Computed values

Crystal; Space group; Case; Method; Remark; Result
hexagonal close-packed Ti; -; under uniaxial strain of -0.5% in the [11-20] direction; r2SCAN; -; lowest zone-centre optic mode frequency (negative when imaginary) 146.1 cm^-1
cubic TaNiSi; F-43m, no. 216; under biaxial strain of -1% in the (001) plane; HSE06; without LO-TO splitting; ω_max(Γ) 324 cm^-1
tetragonal Mg3HfPd4; P4/mmm, no. 123; -; HSE06; -; formation energy from the elements -0.84 eV/atom
HfAlC2; P4/mmm; -; LDA; without LO-TO splitting; ω_max(Γ) 682 cm^-1
trigonal Co2Al2Si; P-3m1, no. 164; -; HISS; -; lowest zone-centre optic mode frequency (negative when imaginary) 252.4 cm^-1
rutile SnO2; P42/mnm; +1.5% shear strain between [100] and [001]; rigid-ion Morse (force field); -; "E_strained − E_unstrained 1.054 meV per atom; σ_shear 1.880 GPa"
tetragonal Cu2PS4; I-42m, no. 121; -; r2SCAN; -; electronic density of states near the Fermi level (within about 0.2 eV) 0.943 states/eV per atom
rhombohedral W2Nb5; R-3m, no. 166; -; MACE-MPA-0 (machine-learned potential); without LO-TO splitting; ω_max(Γ) 242 cm^-1
CuScCl4; I-4; -; HLE16; -; computed band gap 2.41 eV
tetragonal LaZn2Sb; P4/mmm, no. 123; -; r2SCAN; -; "ρ 6.794 g/cc; mean nearest-neighbour (NN) spacing 3.193 angstrom; lattice parameter a 4.516 angstrom; lattice parameter c 4.692 angstrom; average of the 12 shortest interatomic distances from the Zn site 3.235 angstrom"
hexagonal CsLuO2; P6_3/mmc, no. 194; -; LDA; without LO-TO splitting; ω_max(Γ) 489 cm^-1
monoclinic Ni2Ag5; C2/m, no. 12; -; PET-OMat-S (machine-learned potential); -; mean atomic volume 15.7 Å3/atom